Relaxed structures from a DFT study of the reaction H2(g) + Cl* → H* + HCl(g) (exchange with a surface group; the molecule's H atom bonds to the surface group's Cl atom, and the rest of the molecule stays on the surface) at a surface In atom on otherwise clean InSb(110)

They can include metastable forms and reference structures, such as a clean host or a free molecule. Learned potentials proposed many of the starting structures, and made any amorphous part.

A slab (ClH15In30Sb30), relaxed in r2SCAN+rVV10 with the first 24 atoms held:
76
Lattice="13.8336 0 0 0 13.0424 0 0 0 30" pbc="T T F"
H 0 1.01 6
H 4.611 1.01 6
H 9.222 1.01 6
H 2.306 3.898 6.024
H 6.917 3.898 6.024
H 11.528 3.898 6.024
H 0 7.532 6
H 4.611 7.532 6
H 9.222 7.532 6
H 2.306 10.419 6.024
H 6.917 10.419 6.024
H 11.528 10.419 6.024
In 0 0 7.429
In 4.611 0 7.429
In 9.222 0 7.429
Sb 2.306 4.891 7.429
Sb 6.917 4.891 7.429
Sb 11.528 4.891 7.429
In 0 6.521 7.429
In 4.611 6.521 7.429
In 9.222 6.521 7.429
Sb 2.306 11.412 7.429
Sb 6.917 11.412 7.429
Sb 11.528 11.412 7.429
In 2.305 3.147 9.659
In 6.913 3.16 9.683
In 11.532 3.163 9.685
In 2.312 9.692 9.693
In 6.918 9.687 9.685
In 11.522 9.687 9.685
Sb 4.611 1.521 9.769
Sb 9.223 1.539 9.752
Sb 13.832 1.521 9.767
Sb 9.221 8.05 9.763
Sb 0.001 8.063 9.753
Sb 4.613 8.055 9.756
Sb 2.31 4.767 11.978
Sb 6.918 4.751 12.033
Sb 11.523 4.761 12.034
In 4.625 6.395 12.016
In 9.215 6.403 12.039
In 13.829 6.395 12.01
Sb 6.932 11.284 12.03
Sb 11.51 11.293 12.023
In -0.001 12.91 12.041
In 4.617 12.91 12.045
In 9.217 12.949 12.031
Sb 2.307 11.267 12.059
Sb 4.645 1.517 14.35
Sb 13.819 1.538 14.331
Sb 9.196 1.568 14.321
In 2.324 3.114 14.279
Sb 4.63 8.03 14.291
Sb 9.204 8.056 14.334
Sb 13.82 8.116 14.262
In 11.515 3.19 14.415
In 6.892 9.719 14.415
In 11.493 9.735 14.408
In 6.902 3.248 14.456
In 2.355 9.698 14.46
In 13.605 6.036 16.086
In 0.017 12.412 16.105
In 4.615 12.394 16.142
In 9.203 12.442 16.091
In 9.194 5.923 16.151
Sb 2.363 4.962 16.442
In 4.917 6.397 16.561
Sb 6.933 11.028 16.941
Sb 11.518 11.071 16.912
Sb 6.938 4.504 16.993
Sb 11.482 4.502 16.963
Sb 2.301 11.029 16.967
H 2.175 3.882 17.747
Cl 4.649 7.92 18.395
H 1.76 5.475 23.515
H 2.451 5.244 23.649

A slab (ClH15In30Sb30), relaxed in r2SCAN+rVV10 with the first 24 atoms held:
76
Lattice="13.8336 0 0 0 13.0424 0 0 0 30" pbc="T T F"
H 0 1.01 6
H 4.611 1.01 6
H 9.222 1.01 6
H 2.306 3.898 6.024
H 6.917 3.898 6.024
H 11.528 3.898 6.024
H 0 7.532 6
H 4.611 7.532 6
H 9.222 7.532 6
H 2.306 10.419 6.024
H 6.917 10.419 6.024
H 11.528 10.419 6.024
In 0 0 7.429
In 4.611 0 7.429
In 9.222 0 7.429
Sb 2.306 4.891 7.429
Sb 6.917 4.891 7.429
Sb 11.528 4.891 7.429
In 0 6.521 7.429
In 4.611 6.521 7.429
In 9.222 6.521 7.429
Sb 2.306 11.412 7.429
Sb 6.917 11.412 7.429
Sb 11.528 11.412 7.429
In 2.307 3.147 9.659
In 6.915 3.163 9.685
In 11.534 3.162 9.684
In 2.302 9.692 9.693
In 6.925 9.684 9.684
In 11.528 9.685 9.684
Sb 0.001 1.521 9.769
Sb 4.615 1.522 9.766
Sb 9.224 1.54 9.751
Sb 9.226 8.046 9.766
Sb 0.003 8.055 9.756
Sb 4.612 8.061 9.753
Sb 2.302 4.766 11.979
Sb 6.923 4.76 12.035
Sb 11.531 4.751 12.034
In 4.617 6.397 12.012
In 9.232 6.399 12.043
In 13.823 6.396 12.018
Sb 6.939 11.292 12.021
Sb 11.512 11.283 12.029
In 4.617 12.91 12.039
In 13.828 12.908 12.042
In 9.229 12.951 12.03
Sb 2.308 11.268 12.059
Sb 4.632 1.54 14.326
Sb 13.799 1.514 14.347
Sb 9.25 1.567 14.322
In 2.288 3.104 14.274
Sb 13.815 8.034 14.291
Sb 4.621 8.119 14.26
Sb 9.241 8.056 14.335
In 6.934 3.194 14.421
In 6.949 9.733 14.406
In 11.552 9.72 14.413
In 11.544 3.249 14.458
In 2.255 9.703 14.46
In 4.839 6.049 16.096
In 4.599 12.421 16.104
In 9.243 12.443 16.094
In 13.828 12.396 16.145
In 9.253 5.926 16.154
Sb 2.25 4.95 16.432
In 13.545 6.391 16.557
Sb 11.511 11.026 16.943
Sb 6.927 11.071 16.91
Sb 6.964 4.504 16.967
Sb 11.511 4.511 16.996
Sb 2.314 11.039 16.966
H 2.43 3.883 17.748
H 4.534 8.145 18.151
Cl 0.009 7.908 18.394
H 4.379 7.538 18.56

A slab (ClH15In30Sb30), relaxed in r2SCAN+rVV10 with the first 24 atoms held:
76
Lattice="13.8336 0 0 0 13.0424 0 0 0 30" pbc="T T F"
H 0 1.01 6
H 4.611 1.01 6
H 9.222 1.01 6
H 2.306 3.898 6.024
H 6.917 3.898 6.024
H 11.528 3.898 6.024
H 0 7.532 6
H 4.611 7.532 6
H 9.222 7.532 6
H 2.306 10.419 6.024
H 6.917 10.419 6.024
H 11.528 10.419 6.024
In 0 0 7.429
In 4.611 0 7.429
In 9.222 0 7.429
Sb 2.306 4.891 7.429
Sb 6.917 4.891 7.429
Sb 11.528 4.891 7.429
In 0 6.521 7.429
In 4.611 6.521 7.429
In 9.222 6.521 7.429
Sb 2.306 11.412 7.429
Sb 6.917 11.412 7.429
Sb 11.528 11.412 7.429
In 2.306 3.147 9.659
In 6.914 3.161 9.682
In 11.533 3.161 9.683
In 2.314 9.693 9.693
In 6.918 9.685 9.684
In 11.523 9.686 9.684
Sb 0 1.521 9.768
Sb 4.614 1.522 9.768
Sb 9.224 1.54 9.751
Sb 9.221 8.048 9.765
Sb 0.004 8.063 9.754
Sb 4.613 8.054 9.757
Sb 2.313 4.768 11.978
Sb 6.92 4.75 12.032
Sb 11.528 4.762 12.03
In -0.001 6.397 12.011
In 4.628 6.396 12.021
In 9.218 6.4 12.041
Sb 6.935 11.282 12.028
Sb 11.513 11.294 12.022
In 0.004 12.91 12.043
In 4.62 12.908 12.041
In 9.22 12.949 12.028
Sb 2.311 11.265 12.061
Sb 4.653 1.519 14.342
Sb 13.826 1.541 14.33
Sb 9.203 1.567 14.318
In 2.332 3.114 14.278
Sb 4.637 8.026 14.299
Sb 9.209 8.057 14.334
Sb 13.826 8.119 14.263
In 11.519 3.191 14.41
In 6.896 9.72 14.414
In 11.498 9.734 14.405
In 6.91 3.249 14.455
In 2.363 9.698 14.461
In 9.2 5.922 16.147
In 13.614 6.034 16.077
In 0.026 12.42 16.106
In 4.623 12.403 16.142
In 9.213 12.448 16.093
Sb 2.366 4.954 16.446
In 4.92 6.387 16.569
Sb 6.94 11.034 16.938
Sb 11.527 11.073 16.908
Sb 6.948 4.498 16.994
Sb 11.49 4.503 16.96
Sb 2.31 11.036 16.965
H 2.151 3.866 17.74
Cl 4.653 7.924 18.395
H 4.364 4.434 19.727
H 4.358 5.174 19.812

A slab (ClH15In30Sb30), relaxed in r2SCAN+rVV10 with the first 24 atoms held:
76
Lattice="13.8336 0 0 0 13.0424 0 0 0 30" pbc="T T F"
H 0 1.01 6
H 4.611 1.01 6
H 9.222 1.01 6
H 2.306 3.898 6.024
H 6.917 3.898 6.024
H 11.528 3.898 6.024
H 0 7.532 6
H 4.611 7.532 6
H 9.222 7.532 6
H 2.306 10.419 6.024
H 6.917 10.419 6.024
H 11.528 10.419 6.024
In 0 0 7.429
In 4.611 0 7.429
In 9.222 0 7.429
Sb 2.306 4.891 7.429
Sb 6.917 4.891 7.429
Sb 11.528 4.891 7.429
In 0 6.521 7.429
In 4.611 6.521 7.429
In 9.222 6.521 7.429
Sb 2.306 11.412 7.429
Sb 6.917 11.412 7.429
Sb 11.528 11.412 7.429
In 2.305 3.147 9.66
In 6.913 3.16 9.683
In 11.532 3.163 9.685
In 2.312 9.692 9.693
In 6.918 9.687 9.685
In 11.522 9.687 9.684
Sb -0.001 1.521 9.767
Sb 4.612 1.521 9.769
Sb 9.223 1.539 9.752
Sb 9.221 8.05 9.763
Sb 0.001 8.063 9.753
Sb 4.613 8.055 9.756
Sb 2.311 4.768 11.978
Sb 6.918 4.751 12.033
Sb 11.524 4.761 12.034
In 4.626 6.395 12.017
In 9.216 6.402 12.04
In 13.829 6.396 12.01
Sb 6.933 11.284 12.03
Sb 11.511 11.293 12.023
In 0 12.91 12.042
In 4.618 12.91 12.045
In 9.218 12.949 12.03
Sb 2.308 11.267 12.058
Sb 4.646 1.518 14.349
Sb 13.82 1.538 14.331
Sb 9.197 1.568 14.321
In 2.324 3.113 14.279
Sb 4.632 8.031 14.291
Sb 9.205 8.057 14.334
Sb 13.821 8.117 14.262
In 11.516 3.19 14.415
In 6.894 9.72 14.414
In 11.494 9.735 14.408
In 6.903 3.249 14.456
In 2.356 9.699 14.459
In 13.607 6.037 16.085
In 0.02 12.412 16.105
In 4.616 12.395 16.14
In 9.204 12.442 16.091
In 9.195 5.923 16.15
Sb 2.364 4.962 16.442
In 4.918 6.398 16.561
Sb 6.934 11.028 16.941
Sb 11.519 11.072 16.912
Sb 6.939 4.505 16.992
Sb 11.484 4.502 16.963
Sb 2.304 11.028 16.967
H 2.175 3.883 17.747
Cl 4.65 7.918 18.396
H 3.043 0.366 22.411
H 2.311 0.436 22.504

A slab (ClH15In30Sb30), relaxed in r2SCAN+rVV10 with the first 24 atoms held:
76
Lattice="13.8336 0 0 0 13.0424 0 0 0 30" pbc="T T F"
H 0 1.01 6
H 4.611 1.01 6
H 9.222 1.01 6
H 2.306 3.898 6.024
H 6.917 3.898 6.024
H 11.528 3.898 6.024
H 0 7.532 6
H 4.611 7.532 6
H 9.222 7.532 6
H 2.306 10.419 6.024
H 6.917 10.419 6.024
H 11.528 10.419 6.024
In 0 0 7.429
In 4.611 0 7.429
In 9.222 0 7.429
Sb 2.306 4.891 7.429
Sb 6.917 4.891 7.429
Sb 11.528 4.891 7.429
In 0 6.521 7.429
In 4.611 6.521 7.429
In 9.222 6.521 7.429
Sb 2.306 11.412 7.429
Sb 6.917 11.412 7.429
Sb 11.528 11.412 7.429
In 2.307 3.147 9.659
In 6.915 3.161 9.684
In 11.533 3.164 9.685
In 2.313 9.691 9.692
In 6.919 9.684 9.684
In 11.524 9.685 9.684
Sb 0 1.523 9.766
Sb 4.615 1.521 9.768
Sb 9.224 1.54 9.751
Sb 9.222 8.047 9.765
Sb 0.004 8.061 9.754
Sb 4.613 8.053 9.757
Sb 2.312 4.764 11.981
Sb 6.92 4.751 12.034
Sb 11.526 4.764 12.033
In -0.001 6.396 12.011
In 4.626 6.394 12.02
In 9.217 6.402 12.044
Sb 6.939 11.283 12.027
Sb 11.513 11.294 12.022
In 0.002 12.912 12.039
In 4.623 12.907 12.042
In 9.221 12.951 12.03
Sb 2.311 11.268 12.056
Sb 4.655 1.515 14.346
Sb 13.817 1.543 14.326
Sb 9.203 1.568 14.321
In 2.33 3.102 14.278
Sb 4.634 8.035 14.292
Sb 9.212 8.059 14.336
Sb 13.829 8.118 14.259
In 11.516 3.2 14.42
In 6.898 9.72 14.413
In 11.502 9.736 14.408
In 6.909 3.249 14.459
In 2.359 9.703 14.458
In 13.624 6.048 16.096
In 0.023 12.424 16.106
In 4.619 12.396 16.141
In 9.205 12.446 16.093
In 9.204 5.929 16.155
Sb 2.375 4.948 16.436
In 4.915 6.395 16.558
Sb 6.936 11.028 16.94
Sb 11.524 11.079 16.909
Sb 6.946 4.511 16.994
Sb 11.494 4.51 16.967
Sb 2.303 11.032 16.968
H 2.185 3.88 17.751
H 0.364 8.089 18.156
Cl 4.615 7.908 18.398
H 0.076 7.549 18.586

A slab (ClH15In30Sb30), relaxed in r2SCAN+rVV10 with the first 24 atoms held:
76
Lattice="13.8336 0 0 0 13.0424 0 0 0 30" pbc="T T F"
H 0 1.01 6
H 4.611 1.01 6
H 9.222 1.01 6
H 2.306 3.898 6.024
H 6.917 3.898 6.024
H 11.528 3.898 6.024
H 0 7.532 6
H 4.611 7.532 6
H 9.222 7.532 6
H 2.306 10.419 6.024
H 6.917 10.419 6.024
H 11.528 10.419 6.024
In 0 0 7.429
In 4.611 0 7.429
In 9.222 0 7.429
Sb 2.306 4.891 7.429
Sb 6.917 4.891 7.429
Sb 11.528 4.891 7.429
In 0 6.521 7.429
In 4.611 6.521 7.429
In 9.222 6.521 7.429
Sb 2.306 11.412 7.429
Sb 6.917 11.412 7.429
Sb 11.528 11.412 7.429
In 2.306 3.146 9.659
In 6.912 3.161 9.683
In 11.532 3.162 9.684
In 2.312 9.693 9.694
In 6.918 9.688 9.686
In 11.522 9.688 9.685
Sb -0.001 1.521 9.766
Sb 4.612 1.52 9.769
Sb 9.222 1.539 9.752
Sb 0.001 8.063 9.753
Sb 4.613 8.056 9.755
Sb 9.221 8.05 9.763
Sb 2.311 4.768 11.977
Sb 6.917 4.752 12.032
Sb 11.523 4.762 12.032
In 4.626 6.397 12.016
In 9.215 6.402 12.038
In 13.829 6.396 12.009
Sb 6.933 11.282 12.033
Sb 11.511 11.293 12.025
In 0 12.91 12.041
In 4.618 12.908 12.044
In 9.217 12.949 12.031
Sb 2.307 11.266 12.061
Sb 4.647 1.518 14.345
Sb 13.819 1.54 14.329
Sb 9.197 1.57 14.321
In 2.325 3.114 14.277
Sb 4.632 8.035 14.289
Sb 9.206 8.054 14.334
Sb 13.822 8.113 14.265
In 11.516 3.191 14.413
In 6.897 9.72 14.421
In 11.495 9.732 14.409
In 6.902 3.25 14.455
In 2.354 9.699 14.463
In 13.607 6.032 16.087
In 0.019 12.416 16.106
In 9.204 12.446 16.091
In 9.196 5.921 16.151
In 4.614 12.406 16.15
Sb 2.365 4.959 16.443
In 4.913 6.4 16.557
Sb 6.934 11.032 16.941
Sb 11.518 11.074 16.91
Sb 6.935 4.509 16.992
Sb 11.483 4.498 16.964
Sb 2.301 11.031 16.969
H 2.185 3.877 17.748
H 4.868 1.49 18.421
Cl 4.646 7.92 18.394
H 4.581 0.889 18.755

A slab (H14In30Sb30), relaxed in r2SCAN+rVV10 with the first 24 atoms held:
74
Lattice="13.8336 0 0 0 13.0424 0 0 0 30" pbc="T T F"
H 0 1.01 6
H 4.611 1.01 6
H 9.222 1.01 6
H 2.306 3.898 6.024
H 6.917 3.898 6.024
H 11.528 3.898 6.024
H 0 7.532 6
H 4.611 7.532 6
H 9.222 7.532 6
H 2.306 10.419 6.024
H 6.917 10.419 6.024
H 11.528 10.419 6.024
In 0 0 7.429
In 4.611 0 7.429
In 9.222 0 7.429
Sb 2.306 4.891 7.429
Sb 6.917 4.891 7.429
Sb 11.528 4.891 7.429
In 0 6.521 7.429
In 4.611 6.521 7.429
In 9.222 6.521 7.429
Sb 2.306 11.412 7.429
Sb 6.917 11.412 7.429
Sb 11.528 11.412 7.429
In 2.309 3.148 9.66
In 6.916 3.162 9.685
In 11.532 3.16 9.679
In 2.298 9.688 9.688
In 6.923 9.686 9.683
In 11.533 9.681 9.68
Sb 0.001 1.525 9.765
Sb 4.616 1.521 9.767
Sb 9.224 1.537 9.753
Sb 0.002 8.046 9.769
Sb 4.611 8.061 9.755
Sb 9.224 8.05 9.763
Sb 2.303 4.773 11.976
Sb 6.923 4.76 12.034
Sb 11.529 4.759 12.019
In 4.62 6.4 12.017
In 9.229 6.404 12.04
In 13.822 6.402 12.049
Sb 6.937 11.294 12.021
Sb 11.517 11.279 12.023
In 4.611 12.907 12.04
In 9.232 12.947 12.032
In 13.829 12.908 12.034
Sb 2.303 11.265 12.052
Sb 4.623 1.538 14.328
Sb 13.795 1.534 14.325
Sb 9.263 1.571 14.319
In 2.287 3.118 14.271
Sb 4.615 8.119 14.271
Sb 9.241 8.055 14.336
In 6.935 3.181 14.411
In 11.547 3.276 14.448
Sb 13.809 7.986 14.36
In 2.229 9.685 14.439
In 6.949 9.726 14.397
In 11.565 9.701 14.398
In 9.262 5.914 16.148
In 4.825 6.02 16.074
In 4.601 12.413 16.098
In 9.233 12.448 16.087
In 13.827 12.422 16.116
Sb 2.228 4.955 16.438
In 13.564 6.478 16.747
Sb 2.3 11.047 16.937
Sb 11.518 11.043 16.913
Sb 6.927 11.063 16.906
Sb 6.963 4.501 16.952
Sb 11.54 4.53 16.974
H 2.469 3.864 17.728
H 0 7.493 18.128

A slab (H14In30Sb30), relaxed in r2SCAN+rVV10 with the first 24 atoms held:
74
Lattice="13.8336 0 0 0 13.0424 0 0 0 30" pbc="T T F"
H 0 1.01 6
H 4.611 1.01 6
H 9.222 1.01 6
H 2.306 3.898 6.024
H 6.917 3.898 6.024
H 11.528 3.898 6.024
H 0 7.532 6
H 4.611 7.532 6
H 9.222 7.532 6
H 2.306 10.419 6.024
H 6.917 10.419 6.024
H 11.528 10.419 6.024
In 0 0 7.429
In 4.611 0 7.429
In 9.222 0 7.429
Sb 2.306 4.891 7.429
Sb 6.917 4.891 7.429
Sb 11.528 4.891 7.429
In 0 6.521 7.429
In 4.611 6.521 7.429
In 9.222 6.521 7.429
Sb 2.306 11.412 7.429
Sb 6.917 11.412 7.429
Sb 11.528 11.412 7.429
In 2.306 3.145 9.658
In 6.91 3.16 9.684
In 11.536 3.161 9.684
In 2.306 9.689 9.691
In 6.932 9.686 9.683
In 11.514 9.687 9.683
Sb 0.001 1.517 9.769
Sb 4.611 1.517 9.769
Sb 9.223 1.543 9.751
Sb 9.223 8.04 9.769
Sb 4.616 8.063 9.755
Sb 13.83 8.063 9.755
Sb 2.306 4.777 11.973
Sb 6.928 4.757 12.029
Sb 11.518 4.757 12.029
In 4.63 6.394 12.013
In 13.816 6.394 12.013
Sb 6.938 11.283 12.027
Sb 11.507 11.283 12.028
In 4.622 12.907 12.046
In 13.824 12.907 12.046
In 9.223 12.952 12.029
In 9.223 6.413 12.06
Sb 2.306 11.266 12.055
In 2.306 3.077 14.237
Sb 4.667 1.548 14.325
Sb 13.779 1.548 14.325
Sb 9.223 1.564 14.329
Sb 4.657 8.105 14.275
Sb 13.788 8.105 14.275
Sb 9.222 7.934 14.401
In 7.02 9.699 14.397
In 11.424 9.7 14.398
In 6.95 3.261 14.455
In 11.496 3.261 14.454
In 2.305 9.699 14.453
In 4.953 6.048 16.122
In 13.497 6.046 16.122
In 4.627 12.419 16.089
In 9.223 12.443 16.109
In 13.819 12.419 16.09
Sb 2.307 4.965 16.398
In 9.223 6.314 16.756
Sb 6.927 11.041 16.911
Sb 11.519 11.041 16.912
Sb 2.306 11.071 16.934
Sb 7.021 4.485 17.006
Sb 11.426 4.486 17.006
H 2.304 3.873 17.705
H 9.221 7.442 18.084

A slab (H14In30Sb30), relaxed in r2SCAN+rVV10 with the first 24 atoms held:
74
Lattice="13.8336 0 0 0 13.0424 0 0 0 30" pbc="T T F"
H 0 1.01 6
H 4.611 1.01 6
H 9.222 1.01 6
H 2.306 3.898 6.024
H 6.917 3.898 6.024
H 11.528 3.898 6.024
H 0 7.532 6
H 4.611 7.532 6
H 9.222 7.532 6
H 2.306 10.419 6.024
H 6.917 10.419 6.024
H 11.528 10.419 6.024
In 0 0 7.429
In 4.611 0 7.429
In 9.222 0 7.429
Sb 2.306 4.891 7.429
Sb 6.917 4.891 7.429
Sb 11.528 4.891 7.429
In 0 6.521 7.429
In 4.611 6.521 7.429
In 9.222 6.521 7.429
Sb 2.306 11.412 7.429
Sb 6.917 11.412 7.429
Sb 11.528 11.412 7.429
In 2.305 3.146 9.659
In 6.915 3.16 9.681
In 11.531 3.163 9.685
In 2.316 9.688 9.688
In 6.913 9.679 9.679
In 11.525 9.688 9.684
Sb -0.001 1.523 9.767
Sb 4.615 1.523 9.765
Sb 9.223 1.537 9.752
Sb 4.611 8.044 9.77
Sb 0.004 8.063 9.753
Sb 9.223 8.052 9.762
Sb 2.308 4.77 11.977
Sb 6.923 4.757 12.023
Sb 11.526 4.762 12.032
In 4.626 6.397 12.048
In 9.221 6.406 12.038
In 13.829 6.399 12.011
Sb 6.929 11.275 12.023
Sb 11.512 11.299 12.022
In 0.005 12.91 12.039
In 4.62 12.907 12.035
In 9.211 12.944 12.03
Sb 2.313 11.263 12.052
Sb 4.653 1.534 14.324
Sb 13.825 1.542 14.328
Sb 9.189 1.568 14.317
In 2.329 3.124 14.279
Sb 9.208 8.057 14.333
Sb 13.828 8.115 14.266
In 11.513 3.184 14.41
In 6.902 3.269 14.448
Sb 4.635 7.983 14.361
In 2.379 9.68 14.438
In 6.877 9.698 14.399
In 11.499 9.729 14.399
In 9.188 5.916 16.146
In 13.629 6.018 16.075
In 0.023 12.412 16.095
In 4.618 12.418 16.109
In 9.206 12.444 16.085
Sb 2.389 4.958 16.45
In 4.898 6.481 16.747
Sb 2.319 11.036 16.939
Sb 6.924 11.038 16.914
Sb 11.521 11.077 16.902
Sb 6.915 4.527 16.972
Sb 11.487 4.507 16.952
H 2.146 3.86 17.734
H 4.626 7.494 18.13
